gaseous dioxane⁺, doublet, cation of: 1,4-dioxane; ωB97X-D3(BJ); Hirshfeld charge on each CH2 group: 0.26 e; Hirshfeld charge on each O atom: -0.03 e; Hirshfeld spin population on each CH2 group: 0.11; Hirshfeld spin population on each O atom: 0.28
gaseous (CH2SiH2)2, name: 1,3-disilacyclobutane; ωB97X-D3(BJ); Hirshfeld charge on each CH2 group: -0.19 e; Hirshfeld charge on each SiH2 group: 0.19 e
gaseous allyl⁺, singlet, cation of: allyl radical; ωB97X-D3(BJ); Hirshfeld charge on each CH2 group: 0.44 e; Hirshfeld charge on the CH group: 0.12 e